| Formula | Space group | Functional | Remark | Formation energy [eV/atom] |
|---|---|---|---|---|
| MgHg3S2Te2 | R3m, No. 160 | PET-MAD-S 1.6 (machine-learned potential) | - | -0.40 |
| K2AgAuTe2 | P-6m2, No. 187 | MACE-MPA-0 (machine-learned potential) | - | -0.69 |
| Co2Al2SnSi | Imma | MACE-MPA-0 (machine-learned potential) | - | -0.30 |
| Au4Li | I4/mmm | r2SCAN+D4+SOC | - | -0.20 |
| HfZr2S6 | P-31m, No. 162 | rVV10 | - | -1.70 |
| SrPd2Pt2Ag | Imm2, No. 44 | MS-B86bl | doubtful: it includes the strain energy of another functional's geometry | -0.36 |
| NaRhCl6 | R-3 | SevenNet-0 (machine-learned potential) | doubtful: it relaxed to a cell whose proportions differ from the given one's by over 8% | -0.82 |
| Mg3S2Se | Immm, No. 71 | SevenNet-0 (machine-learned potential) | - | -1.34 |